crystal, space group, case, method, remark, result
low-density a-InGaZnO4 (ρ = 5.24 g/cm³), -, "Zn atom (neighbours O at 1.81, 1.83 and 2.02 Å; nearest metal Ga at 3.02 Å; 2.45 Å from the defect) at an O vacancy (charge +1; the missing O was bonded to 1 Ga and 3 Zn; nearest metals Ga at 1.8 Å, Zn at 2.5 Å, Zn at 2.5 Å, Zn at 2.7 Å and Zn at 3.7 Å)", LAK on r²SCAN geometries, a learned potential made the glass; this form is never the stable one in HSE06, atomic s spin population ρs in the PAW sphere -0.003 electrons; p spin population ρp inside the atom's PAW sphere 0.003 electrons; local d spin magnetization in the PAW sphere 0.012 electrons
amorphous In-Ga-O with In:Ga = 1:5, -, "Ga atom (neighbours O at 1.88, 1.89, 1.97 and 2.02 Å; H at 1.68 Å; nearest metal Ga at 2.96 Å; 1.68 Å from the defect) at an O vacancy holding two H (charge +1; as two H on metals; the missing O was bonded to 1 In and 3 Ga; nearest metals Ga at 2.1 Å, Ga at 2.3 Å, In at 2.3 Å, Ga at 2.9 Å and In at 3.6 Å)", HSE06 on r²SCAN geometries, a learned potential made the glass; the structure isn't a minimum in HSE06; this form is never the stable one in HSE06, atomic s spin population ρs in the PAW sphere 0.001 electrons; p spin population ρp inside the atom's PAW sphere 0.002 electrons; local d spin magnetization in the PAW sphere 0.000 electrons
AlMe2Cl on clean TaC(100), -, "coverage 0.78 per nm², intact", rev-vdW-DF2, -, d_min(Cl_ads-Ta_surf) 2.66 angstrom
wurtzite-structure AlN containing 8.33 at.% zinc and 4.17 at.% tantalum relative to total cations, -, "stress-free, one quasi-random Al42Zn4Ta2N48 cell", DFT-LDA, -, "ε⊥^S (static, E ⊥ c) 8.69; static dielectric constant along c at fixed strain 10.40"
α-cristobalite SiO2(101) with 4.9 single silanols per nm², -, "Cl atom (in C2H6ClSi; bonded to Si; accepting 2 H bonds from O) of the adsorbed product of the step O-H* + SiMe3Cl → O-SiMe2Cl* + CH4, coverage 0.61 per nm²", PBEsol ΔSCF on r²SCAN+rVV10 geometries, not checked against measurements; the product may have lower forms, ΔEB(Cl 2p3/2) vs. Si-bound Cl in SiMe3Cl(g) 0.55 eV
"Si(100)-(2×1) with two H per dimer, one on each dimer atom", -, "bis(ethylbenzene)molybdenum adsorbed, 1.18 nm² cell", r²SCAN+rVV10, not checked against measurements; a structure isn't fully relaxed; an electron probably moves on adsorption; crowded by its periodic images, E_ads of the molecule (negative = bound) -0.73 eV
"initially bare GaAs(110), after adsorbing 17.7 Cl per nm²", -, 1.35 nm² cell, r²SCAN+rVV10, "a rebuilt layer, which a real surface needn't reach; from a provisional projection", "mean ICOHP of the intact As–Ga back bonds before modification, for surface As bonded to 1 Cl of the added atoms -5.55 eV; final-state average ICOHP of the unbroken back bonds to Ga of surface As atoms having 1 added Cl neighbors -4.92 eV"
CHF2 adsorbed on Ir(211), -, -, RPBE//rev-vdW-DF2, the same calculation in rev-vdW-DF2 missed its lab check, "formation energy relative to HF(g), CH4(g) and H2(g) 2.02 eV"
tetragonal molybdenum disilicide (MoSi2), I4/mmm, "randomly placed Mo atoms on Si sites, 12.2 per 100 lattice sites, or 18% of the Si sites, atoms at rest, averaged over directions", r²SCAN + Kubo-Greenwood on PBEsol geometries, "not checked against measurements; the true value may be far higher, owing to localization; the host has few or slow carriers, so it may be off severalfold; run without spin, though such a defect may be magnetic; a cell changed shape, which a film might not allow", residual electrical resistivity 345 uOhm cm; residual electrical resistivity normalized by defect concentration 28 μΩ cm per % of sites
gaseous SnHMe3, -, name: hydridotrimethyltin, binary-encounter-Bethe (BEB) theory on Hartree-Fock orbitals with an ωB97M-V threshold, not checked against measurements, ionization rate constant Kiz for Maxwellian electrons at Te = 2 eV 3.9e-16 m³/s; ionization rate constant Kiz for Maxwellian electrons at Te = 3 eV 3.1e-15 m³/s; ionization rate constant Kiz for Maxwellian electrons at Te = 5 eV 2e-14 m³/s; ionization rate constant Kiz for Maxwellian electrons at Te = 10 eV 1e-13 m³/s
a-Al2O3 with an OH site density of 7.2 sites/nm², -, "reaction O-H* + MoCl5 → O-MoCl4* + HCl at a full inhibitor layer of butylsilane (bound by SiH3(nBu) + H* → SiC4H11* + H2; 2.7 per nm²), less one molecule per cell,, 1.11 nm² cell, gas at 10 Pa", transition-state theory on rev-vdW-DF2//r²SCAN+rVV10, not checked against measurements; one patch of a glass that a learned potential made; the slab has a lower form; with estimated vibrations, Arrhenius Ea of the reaction from the adsorbed state at 400 °C 0.98 eV; log10 of the rate constant from the adsorbed state in s⁻¹ at 400 °C 5.9; log10 of the reverse rate constant in s⁻¹ at 400 °C 11.6; log10 of the reaction probability at 400 °C -4.2
the gas-phase dissociative ionization e⁻ + Mo(NtBu)2Me → Mo(NtBu)2 + CH3⁺ + 2 e⁻, -, -, B2GP-PLYP-D3(BJ)//ωB97X-D3(BJ), not checked against measurements; a ground state's spin is unsure, thermochemical onset at 0 K 12.83 eV
pristine wurtzite ZnO(10-10), -, "etch step CHF3(g) → CHF2 (on 1 O) + F (on 2 Zn) (CHF3 breaking its C-F bond), 1.34 nm² cell", rev-vdW-DF2//r²SCAN+rVV10, not checked against measurements, energy of adsorption before reaction (negative = favourable) -0.43 eV; ΔE_rxn from isolated reactants to product -0.91 eV
baddeleyite-type hafnium oxide, -, "boron interstitial, net spin 1 μB at charge +2 and 0 μB at charge +1, in a metastable form at charge +1", DD-r²SCAN, "one charge is never the lowest (negative U); the host also self-traps holes; such barriers missed their lab check, and real ones can be far lower", "ΔEb for hole capture, q = +1 (classical, from potential energy curves along the configuration coordinate) 1.26 eV; Marcus barrier height for hole trapping at the defect with charge +1 1.18 eV"
gas-phase reaction Pb(OiPr)2 → Pb(OH)(OiPr) + propene, -, -, transition-state theory on ωB97M(2)//PBE0-D3(BJ), not checked against measurements, "log10 of the first-order rate coefficient at the high-pressure limit, in s⁻¹, at 200 °C -15.1; log10 of the first-order rate coefficient at the high-pressure limit, in s⁻¹, at 300 °C -10.1; log10 of the first-order rate coefficient at the high-pressure limit, in s⁻¹, at 400 °C -6.6"
tetragonal lanthanum disilicide (LaSi2), I41/amd, "lanthanum interstitial, in an open site, not as a dumbbell, lowest such form found", r²SCAN + dilute-defect thermodynamics, not checked against measurements, apparent activation energy of defect formation at 300 °C in the perfectly stoichiometric compound 7.99 eV; effective formation energy at 300 °C with 0.2 at.% excess La 6.48 eV; effective formation energy at 300 °C with 0.2 at.% excess Si 8.75 eV